Simulation summary

ωB97M-V//ωB97X-D3(BJ) run on gaseous RhCl2, name: rhodium dichloride (remark: the doublet is spin-contaminated, so the true gap may differ much) finished: electronic energy of the doublet relative to the quartet = 0.45 eV
B2GP-PLYP-D3(BJ)//ωB97X-D3(BJ) run on gaseous FeCp(NH2)⁺, quartet, cation of: amido(cyclopentadienyl)iron (remark: spin-contaminated; a structure keeps a stray imaginary mode) finished: electronic energy of the doublet relative to the quartet = 0.15 eV, electronic energy of the sextet relative to the quartet = 0.00 eV